Calculated properties

Ir(CH₂CHCH₂)(CO)₃* → Ir(CH₂CHCH)(CO)₃* + H* on Ir(211) precovered with 7.7 CO/nm² (A = 1.82 nm²) was studied in harmonic transition-state theory on rev-vdW-DF2 (remark: this method missed its lab check on clean surfaces' barriers; only an estimate, as no saddle converged; may be too fast, as any rise to the separated fragments isn't counted), where its base-10 logarithm of the reaction probability per incident gas molecule at 300 °C, if not blocked by the layer equals 0.0.
A Ga atom (bonded to 5 O; 2.62 Å from the defect) at interstitial H (charge -1; as H on metal; nearest metals In at 1.9 Å, In at 1.9 Å, Ga at 2.6 Å, In at 3.2 Å and Ga at 3.3 Å) in amorphous InGaO_x (In/Ga = 2/1) was studied in HSE06 on r2SCAN geometries (remark: such values missed their lab check; a learned potential made the glass; usually not the lowest form at this charge; includes a lasting rearrangement of the glass), where its ⁷¹Ga NMR quadrupolar coupling parameter C_Q equals -19.7 MHz.
Within r2SCAN+rVV10, SiMe3Cl adsorbed on bare NiO(100) (coverage 0.73 per nm², intact) (remark: no Hubbard U) is found to have a net Bader charge of the adsorbate of 0.03 e, a shift in the local vacuum level above the surface upon adsorption of -0.59 eV and an absolute net spin population of the adsorbate from Hirshfeld analysis of 0.04 Bohr magnetons.
One Kr atom in MgSiO₃ in non-crystalline form was studied in rev-vdW-DF2 on r2SCAN+rVV10 geometries (remark: not checked against measurements; a learned potential made the glass; in some cells counted from a lower form of the glass), where its E_sol (most stable site, vs. free gas, < 0 if bound, median of 5 cells) equals 0.84 eV.
A surface O atom (bonded to O and 4 La; 2.2 Å below the adsorbate-free surface's top heavy atom) beside reacted F2 (split into 2 × F (on La)) on pristine (0001) facet of hexagonal-phase La₂O₃ (adsorbate coverage of 0.83 per nm²) was studied in r2SCAN ΔSCF on r2SCAN+rVV10 geometries (remark: its lab check passed, but had no case like this; the substrate's O line converged slowly; other products may be lower), where its initial-state contribution to the substrate-referenced oxygen 1s binding-energy shift equals 2.64 eV.
Within DFT (r2SCAN), N_O-H complex near the a-SiO₂/a-InGaZnO₄ interface (depth in a-InGaZnO₄ = 6.5 Å, relative to interface 1) (remark: one site in one model; includes a wider rearrangement of the stack; an unsure charge correction; the passivant doesn't stay bonded at the defect; not checked against measurements) is found to have a hydrogen binding energy (positive when bound, relative to the free atom) for a charge-conserving reaction at q = +5 of 3.92 eV, a hydrogen binding energy (positive when bound, relative to the free atom) for a charge-conserving reaction at q = +4 of 2.67 eV, a hydrogen binding energy (positive when bound, relative to the free atom) for a charge-conserving reaction at q = +3 of 3.57 eV, a binding energy with respect to atomic H (positive = exothermic binding) at EF = EV of amorphous InGaZnO₄ of 4.96 eV and an energy required to remove the H atom to a free atom, with the Fermi level at midgap of amorphous InGaZnO₄ of 4.20 eV.
Within r2SCAN on HSE06 geometries, a defect pair of an O self-interstitial and a Hf-on-Zr substitution in monoclinic zirconium dioxide (charge +1, spin 1/2, about C1 symmetry, nucleus: O with 1 Hf at 2.05 Å, 2 Zr at 2.09 to 2.15 Å and 1 O at 2.32 Å, 2.32 Å from the atom with the most spin) (remark: this charge is never the stable one) is found to have a ¹⁷O CQ of 1.12 MHz and a site spin magnetisation (Voronoi-cell integration) of 0.105 electrons.
A B-on-C substitution in 4H-silicon carbide (4H polytype, charge 0, nearly C3v symmetry, atom: the defect's B, with 4 Si as neighbours) was studied in DFT (r2SCAN), where its Einstein frequency along the stiffest axis (all other atoms fixed) equals 796 cm^-1, its middle principal Einstein frequency of the atom with the rest of the lattice held fixed equals 729 cm^-1, its Einstein wavenumber along the softest principal axis (all other atoms fixed) equals 584 cm^-1 and its highest local vibrational mode (LVM) frequency with only this atom allowed to move (96-site supercell, single-k-point sampling) equals 761 cm^-1.
TaBr₅ adsorbed on the CH₃-precovered Al-terminated Al₃Ta(110) surface (7.2 CH₃/nm²) (A = 1.4 nm²) was studied in rev-vdW-DF2 (remark: an adsorbed state may be short-lived; the layer has a lower arrangement that the search missed), where its longest Ta–Br bond in the adsorbed species equals 2.49 angstrom.
Within r2SCAN+rVV10 + harmonic transition-state theory on rescaled r2SCAN geometries and vibrations, N diffusing interstitially in vanadium aluminum carbide in P6₃/mmc, no. 194 (fast-diffusion direction, parallel to the (001) plane) (remark: not checked against measurements; one saddle of the network is mostly a move of host atoms, with an assumed prefactor; most of the impurity would be trapped at vacancies, so a measured diffusivity would be lower) is found to have a base-10 logarithm of the diffusivity D (m²/s) at 100 °C of -33.5, a base-10 logarithm of the diffusivity D (m²/s) at 400 °C of -21.2, a base-10 logarithm of the diffusivity D (m²/s) at 800 °C of -15.5, an apparent activation energy of the diffusion coefficient at 400 °C of 2.05 eV and a log₁₀[D₀/(m² s⁻¹)] at 400 °C of -5.9.
Within ωB97M-V//ωB97X-D3(BJ), gaseous NbCl5(py) (name: pentachloro(pyridine)niobium) is found to have a niobium 4d content of the orbital containing the added electron in the relaxed negative ion of 69 %, a chlorine 3p content of the orbital containing the added electron in the relaxed negative ion of 24 %, a portion of the geometry-optimised anion's extra-electron orbital falling outside the shells occupied in the free atoms of 6 % and a r.m.s. radius of the attached electron's orbital in the geometry-optimised anion of 1.7 angstrom.
the wet-etch step in which aqueous F⁻ breaks the Ta-O bond of the Ta₂O₅ cluster model TaO(OH)₂-OTaO(OH)₂ (no further explicit waters, etchant at 1 mol/L, a path on which the metal first binds the new group) was studied in LC-ωPBE-D3(BJ)/SMD//B3LYP-D4 (remark: this method missed its lab check; the metal has fewer neighbors than in many solids, so may react far more easily than its film; the metal may hold too few waters; with so few waters the barrier may be far off; ωB97M-V's barriers on metals are below measured ones; forms with a further bridge, which can be much lower, were left out), where its Δ‡G at 25 °C (greatest increase from the reactants or any preceding local minimum) equals 83.0 kJ/mol and its log10 of the Eyring rate constant per bond (s⁻¹) at 25 °C and 1 M etchant equals -1.8.